First-principles data

## SiH4/amorphous Al2O3 adsorption system with a bare substrate, non-dissociative adsorption, θ = 0.90 nm⁻²
r2SCAN+rVV10 results
remark: one small patch, and a learned potential made the glass; at best metastable, as a reacted form is lower in r2SCAN+rVV10
shortest bond from adsorbate H to surface Al: 2.05 Å
largest change in Si-H bond length on adsorption: 0.028 Å